Simulation summary

Calculations on Cs2NiPdCl6 (Fm-3m, No. 225) with r²SCAN+U yield a ρ of 4.27 g/cm^3. As measured, CaS (Fm-3m) has a smallest direct gap of 5.34 eV (NaCl type, single crystal, 2 K, direct gap at X point). Calculations on rock-salt CaS (Fm-3m, No. 225) (start: r²SCAN) with G₀W₀@r²SCAN yield a G0W0-corrected r2SCAN minimum direct band gap of 5.33 eV and an energy difference between the lowest direct and fundamental quasiparticle gaps (G₀W₀, r²SCAN starting point) of 0.91 eV. With r2SCAN meta-GGA, we obtain for K3Ca2MnBi3 (P4/nmm, No. 129) an E_form of -0.69 eV atom⁻¹. Calculations on Ni2TaTe2S (P21/m) with r²SCAN+rVV10 yield a computed band gap E_g of an isolated single layer of 0.00 eV.